DFT results

At the r2SCAN meta-GGA level, Na2MgGeO4 (Pc) shows a shear modulus of 33 GPa and an E of 86 GPa.

According to r2SCAN meta-GGA, a (114)-oriented Al3 Fe3 Mn2 surface (Immm, No. 71) has a WF of 4.63 eV.

According to r2SCAN+rVV10, In2 Sc1 Se4 (R-3m, No. 166) has a bulk elastic modulus of 35 GPa.

At the linear response in r2SCAN level, La2Ag5Cd5 (Pmmm) shows a λe-ph of 0.49.